Calculated properties

Mg_Hf-Mg_Hf in monoclinic HfO₂ (P2₁/c) was studied in r2SCAN meta-GGA (remark: Mg_Hf–Mg_Hf(-4) may not be converged), where its metastable trap level Et − Ev (3-/4-) equals 1.09 eV.
Sr_Zr-Fᵢ in monoclinic ZrO₂ (P2₁/c) was studied in r2SCAN meta-GGA (remark: Sr_Zr–F_i(-1) can rearrange into a lower defect; the host may rearrange around Sr_Zr–F_i(-1); Sr_Zr–F_i can rearrange into a lower defect), where its metastable trap level Et − Ev (-/2-) equals 1.71 eV.